Compound	Space group	System	Method	Remark	Result
isolated neutral Ni–Cd diatomic system	-	lowest electronic state found, relative to the separated-atom limit	scalar-relativistic Hartree-Fock	not checked against measurements	interaction energy (0.3 Å apart) 8470.2 eV; interaction energy (0.35 Å apart) 5698.3 eV; interaction energy (0.4 Å apart) 3962.0 eV; interaction energy (0.45 Å apart) 2857.9 eV; interaction energy (0.5 Å apart) 2073.2 eV; interaction energy (0.6 Å apart) 1085.9 eV
m-hafnium(IV) oxide	-	Cu-for-Hf substitution, charge +1, spin 1, about C1 symmetry, nucleus: Cu with 4 O at 1.80 to 1.84 Å, part of the defect, 1.84 Å from the atom with the most spin	DFT-HSE06	a lower, rearranged state exists; the ground state is unsure	net spin on the atom (in its Voronoi cell) 0.004 electrons; net s spin on the atom (in its PAW sphere) -0.004 electrons; net p spin on the atom (in its PAW sphere) -0.004 electrons; net d spin on the atom (in its PAW sphere) 0.014 electrons
one Ni atom on free-standing nanoporous graphene with a pore made by removing one carbon hexagon, its 6 rim atoms replaced by O	-	at the relaxed adatom position	r²SCAN+rVV10	-	Bader charge of Ni 0.29 e; Hirshfeld moment of Ni 0.00 μB; net spin moment 0 μB; shortest Ni-C distance 1.87 Å
gas-phase reaction [GaBr3]2 → 2 GaBr3	-	-	a collision-limit estimate on r²SCAN-D4//PBE0-D3(BJ)	not checked against measurements	log10 of an upper bound on the high-pressure rate constant in s⁻¹ (200 °C) 9.3; log10 of an upper bound on the high-pressure rate constant in s⁻¹ (300 °C) 11.0; log10 of an upper bound on the high-pressure rate constant in s⁻¹ (400 °C) 12.2
thermal ALD of NiSi2 on Si-terminated NiSi2(111) from Ni(dmap)2, then SiHCl3, then H2	-	doses: 10 Pa for 2 s then 100 Pa for 10 s then 100 Pa for 10 s, with 5 s purges, dmap: 1-dimethylamino-2-propoxide	a mean-field microkinetic model on rev-vdW-DF2 (worse than guessing on published processes)	this model missed its lab check; growth from the precursor alone may be false; the model has no sink for the precursor's carbon, so any that stays limits growth; some by-products' volatility is assumed; saturation is unsure, as dense layers rebuild the surface; no growth of NiSi2, with solid SiO2 favoured; that may be false, as this functional puts deposition too far uphill	net Ni growth per cycle (100 °C) 0.00 atoms/nm²; net Si growth per cycle (100 °C) 0.00 atoms/nm²; net Ni growth per cycle (300 °C) 0.00 atoms/nm²; net Si growth per cycle (300 °C) 0.00 atoms/nm²; net Ni growth per cycle (400 °C) 0.026 atoms/nm²; net Si growth per cycle (400 °C) 0.026 atoms/nm²
the gas-phase dissociative ionization e⁻ + AsFCl2 → AsCl2⁺ + F + 2 e⁻	-	-	r²SCAN-D4//ωB97X-D3(BJ)	not checked against measurements	thermochemical threshold energy at 0 K 13.17 eV
amorphous 5:1:3 indium-gallium-zinc oxide	-	Zn atom (bonded to 4 O; 3.24 Å from the defect) at interstitial H (charge -1; as a hydroxyl; nearest metals In at 2.4 Å, In at 2.6 Å, In at 2.6 Å, Ga at 2.7 Å and In at 3.0 Å)	DFT-r2SCAN	such values missed their lab check; a learned potential made the glass; the structure isn't a minimum in HSE06; it may ionize in a larger cell; metals trap two of the electrons, and in HSE06 such forms are almost never as stable as charge +1	quadrupole coupling C_Q of ⁶⁷Zn 17.5 MHz; field-gradient asymmetry η 0.73
diamond cubic elemental silicon	Fd-3m	substitutional Cl dopant, overall spin moment 1 μB when the defect charge is +2, 0 μB when it is +1	DFT-r2SCAN	the spin is unsure; may be a broken-symmetry spin state; one charge would lose its carrier to a band; this method missed its lab check	transition level above valence band (+2/+1) -0.06 eV; transition level below conduction band (+2/+1) 0.84 eV
In-Ga-O in the amorphous phase (In:Ga at. ratio 1:1)	-	O atom (neighbours Ga at 2.02 Å (which has 5 O), In at 2.17 Å (5 O), In at 2.19 Å (6 O), Ga at 2.27 Å (4 O); 2.37 Å from the defect) at an O vacancy (charge 0; the missing O was bonded to 3 In and 1 Ga; nearest metals Ga at 1.8 Å, In at 1.8 Å, In at 2.2 Å, In at 2.5 Å and Ga at 3.3 Å), spectrum broadened by 1 eV, photon energies calibrated using the experimental ZnO peak	r²SCAN with a full core hole	such values missed their lab check; a learned potential made the glass	onset of the O K-edge absorption (where the cross-section reaches 0.25 Mb) 531.10 eV; centroid of the O K-edge absorption (over 528 to 548 eV) 538.16 eV; peak energy of the O K-edge absorption (1st of 2 peaks) 534.4 eV; peak energy of the O K-edge absorption (2nd of 2 peaks) 538.5 eV
amorphous 4:1:1 indium-gallium-zinc oxide	-	H atom (neighbours In at 1.95 Å (which has 5 O), In at 2.00 Å (5 O), In at 2.29 Å (4 O); nearest O at 2.83 and 2.87 Å) at an O vacancy holding two H (charge 0; as two H on metals; the missing O was bonded to 3 In and 1 Zn; nearest metals In at 2.1 Å, In at 2.1 Å, In at 2.1 Å, In at 3.3 Å and In at 3.8 Å)	DFT-r2SCAN	such values missed their lab check, which had only other elements; a learned potential made the glass; includes a lasting rearrangement of the glass	quadrupole coupling C_Q of ²H 0.041 MHz; field-gradient asymmetry η 0.66
reaction GeCl3(NiPr2)(g) → GeCl3(g) + NiPr2(g)	-	-	B2GP-PLYP-D3(BJ)//ωB97X-D3(BJ)	not checked against measurements	bond dissociation energy at 0 K 3.14 eV
4H-carborundum	-	interstitial B atom, 4H polytype, charge +2, spin 1/2, about C3v symmetry, nucleus: Si with 4 C at 1.87 to 1.94 Å, 2.46 Å from the atom with the most spin, mean of 3 alike	DD-PBE0 on HSE06 geometries	the isotropic part lacks core polarization	isotropic ²⁹Si hyperfine coupling a -47.7 MHz; axial ²⁹Si hyperfine coupling b (A∥ = a + 2b) -1.83 MHz
near-interface trivalent germanium (two Ge back bonds, one O back bond), GeO2 on Ge(001)	-	0.9 Å into the Ge from interface 1, total charge +1, reaction: Ge-H + H in a bond of the channel → bare Ge + H2	r²SCAN + transition-state theory with a kT/h prefactor	one path at one site in one model; more than one step, with one saddle converged; not checked against measurements	log10 of the zero-point-corrected forward rate per second (at 125 °C) -1.9; log10 of the zero-point-corrected forward rate per second (at 400 °C) 4.4; log10 of the zero-point-corrected reverse rate per second (at 125 °C) -1.1; log10 of the zero-point-corrected reverse rate per second (at 400 °C) 4.8
am-InGaZnO4	-	O atom (bonded to 2 In, 1 Ga and 1 Zn at 1.84 to 2.31 Å), defect-free, melt-quenched sample 1	r²SCAN with semicore states	such values missed their lab check; a learned potential made the glass	quadrupole coupling C_Q of ¹⁷O 4.52 MHz
the reaction cyclo[C(C(CH)(CH2))CH(O)CHC(C)CHCH]* → cyclo[C(C(C)(CH2))CH(O)CHC(C)CHCH]* + H* on Ru(0001)	-	-	harmonic transition-state theory on rev-vdW-DF2	this method missed its lab check on barriers	log10 of the forward rate constant in s⁻¹ (200 °C) 9.1; log10 of the forward rate constant in s⁻¹ (300 °C) 9.8; log10 of the forward rate constant in s⁻¹ (400 °C) 10.2; log10 of the backward rate constant in s⁻¹ (300 °C, per site at unit coverages) 7.0
dissociation of adsorbed Mo(NH)F5 into adsorbed Mo(NH)F4 and F on Mo/N-terminated β-Mo2N(001)	-	-	harmonic transition-state theory on RPBE//rev-vdW-DF2	-	log10 of the forward rate constant in s⁻¹ (200 °C) 4.0; log10 of the forward rate constant in s⁻¹ (300 °C) 5.4; log10 of the forward rate constant in s⁻¹ (400 °C) 6.3; log10 of the backward rate constant in s⁻¹ (300 °C, per site at unit coverages) -12.2
rutile-structured TiO2 with Al-for-Ti and F-for-O substitutions (1 and 1, respectively, per 8-f.u. supercell)	-	monodomain (001) epilayer, +2% biaxial strain, most stable arrangement identified, sp. gr. Cm, ideal rutile crystal axes a ≤ b, constant-strain conditions at 0 K	r²SCAN+rVV10 with PBEsol's Born charges and ε∞	this method missed its lab check; the cell is polar, so this may be a frozen ferroelectric's response; undoped rutile TiO2 comes out much too soft	lowest principal static permittivity 74.4; middle principal static permittivity 105; highest principal static permittivity 149
amorphous 2:1:1 indium-gallium-zinc oxide	-	O atom (neighbours Ga at 1.82 Å (which has 4 O), In at 2.08 Å (5 O), In at 2.23 Å (6 O); 3.39 Å from the defect) at an O vacancy (charge 0; the missing O was bonded to 3 In and 1 Zn; nearest metals Zn at 1.7 Å, In at 1.8 Å, In at 2.2 Å, In at 2.6 Å and Zn at 3.5 Å), spectrum broadened by 1 eV, photon energies calibrated using the experimental ZnO peak	LAK with a full core hole on r²SCAN geometries	not checked against measurements; a learned potential made the glass	peak cross-section of the O K-edge absorption (1st of 2 peaks) 0.96 Mb; peak cross-section of the O K-edge absorption (2nd of 2 peaks) 0.86 Mb
dissociation of GeH2Cl2 into GeH2Cl and Cl in the gas phase	-	-	B2GP-PLYP-D3(BJ)//ωB97X-D3(BJ)	not checked against measurements	bond dissociation energy at 0 K 4.05 eV
Al(CH3CH(CH2)CH3)3Br adsorbed on Al-terminated Al3Ti(110)	-	-	rev-vdW-DF2	-	shortest bond from adsorbate Br to surface Al 2.53 Å; Al-Br bond length within the adsorbate 2.58 Å; longest Al-C bond length within the adsorbate 2.04 Å; longest C-C bond length within the adsorbate 1.54 Å
reaction Ti(CH3)2Cp2* → Ti(CH3)Cp2* + CH3* on Si-terminated C54-TiSi2(111)	-	-	optB88-vdW//rev-vdW-DF2	the same calculation in rev-vdW-DF2 missed its lab check; the barrier may be too low, as DFT didn't follow the whole path	activation barrier from the adsorbed reactant 0.19 eV; energy of the transition state relative to the gas-phase reactant -0.62 eV
gas-phase dissociation SiH2(OSiMe3) → SiH(OSiMe3) + H	-	-	PBE0-D3(BJ)//ωB97X-D3(BJ)	not checked against measurements	bond dissociation energy at 0 K 2.51 eV
α-Al2O3 (0001), clean surface	-	reaction AlCl3(py)* + pyridine(g) → AlCl3(py)2* (py = pyridine) at a top Al atom (originally bonded to 3 O), 1.37 nm² slab cell	rev-vdW-DF2//r²SCAN+rVV10	not checked against measurements; a state may be metastable; crowded by its periodic images	reaction energy of the ligand's uptake -0.85 eV
gaseous SiMe2(OMe)2	-	name: dimethoxydimethylsilane	B2GP-PLYP-D3(BJ)//ωB97X-D3(BJ)	not checked against measurements	vertical ionization energy 9.98 eV; adiabatic ionization energy 9.21 eV
W_4 cluster on uncovered β-Si3N4(0001)	-	minimum-energy configuration found, non-reacted with the surface	rev-vdW-DF2	the same calculation in r2SCAN+rVV10 missed its lab check; the surface is metastable, as it has a lower form	binding energy per atom against isolated adatoms (positive if bound) 0.12 eV; energy to detach one atom as an isolated adatom -0.23 eV; energy per atom relative to the bulk metal 1.55 eV; binding energy per atom against free atoms (positive if bound) 7.18 eV
*MoI2 → *MoI + *I on Mo3Si(110) (Si-terminated)	-	-	harmonic transition-state theory on optB88-vdW//rev-vdW-DF2	the same calculation in rev-vdW-DF2 missed its lab check on barriers	log10 of the forward rate constant in s⁻¹ (200 °C) 7.7; log10 of the forward rate constant in s⁻¹ (300 °C) 8.6; log10 of the forward rate constant in s⁻¹ (400 °C) 9.2; log10 of the backward rate constant in s⁻¹ (300 °C, per site at unit coverages) 12.1
germanium (Ge)	Fd-3m	boron replacing germanium at the intrinsic stacking fault on the (111) plane, 0 charge state, its own carrier present, heavy-doping regime	r²SCAN (VASP)	-	relaxation volume (far from the fault) -22.3 Å³
gas-phase dissociative electron attachment e⁻ + HNiPr2 → NHiPr⁻ + iPr	-	parent molecule: diisopropylamine	PBE0-D3(BJ)//ωB97X-D3(BJ)	not checked against measurements	thermochemical threshold energy at 0 K 2.65 eV
amorphous 4:2:3 indium-gallium-zinc oxide	-	In atom (bonded to 5 O; 3.65 Å from the defect) at an O vacancy (charge 0; the missing O was bonded to 2 In, 1 Ga and 1 Zn; nearest metals In at 1.7 Å, Zn at 1.9 Å, In at 2.5 Å, Ga at 2.6 Å and Zn at 3.5 Å)	DFT-r2SCAN	such values missed their lab check, which had only other elements; a learned potential made the glass; it may ionize in a larger cell	quadrupole coupling C_Q of ¹¹⁵In -211 MHz; field-gradient asymmetry η 0.63
SiOCH, modeled as methylated amorphous SiO2 with 2.8 Si-CH3 and 1.4 OH per nm²	-	methylsilane adsorbed, in-plane cell area 1.45 nm²	optB88-vdW//r²SCAN+rVV10	not checked against measurements; one patch of a glass that a learned potential made; the slab may have a lower form	molecular adsorption energy (negative if bound) -0.57 eV
gas-phase dissociation GeHMeCl2 → GeMeCl2 + H	-	-	CCSD(T)//ωB97X-D3(BJ)	not checked against measurements	bond dissociation energy at 0 K 3.48 eV
aqueous cleavage of the Si-O bond of Si(OH)2-O in the ring Si(OH)2O(Si(OH)2O)3 (a cluster model of SiO2) by HF2⁻	-	3 additional explicit H₂O, etchant at 1 mol L⁻¹, associative reaction path	LC-ωPBE-D3(BJ)/SMD//B3LYP-D4	this method missed its lab check	Gibbs energy of the reactant complex relative to the separated reactants (25 °C) -19.4 kJ/mol; Gibbs energy of the first transition state relative to the separated reactants (Si-F forms and H transfer, 25 °C) 32.8 kJ/mol; Gibbs energy of the first intermediate relative to the separated reactants (adduct, 25 °C) 5.5 kJ/mol; Gibbs energy of the second transition state relative to the separated reactants (H transfer, 25 °C) 17.8 kJ/mol; Gibbs energy of the second intermediate relative to the separated reactants (adduct, 25 °C) 14.8 kJ/mol; Gibbs energy of the third intermediate relative to the separated reactants (adduct, 25 °C) 20.1 kJ/mol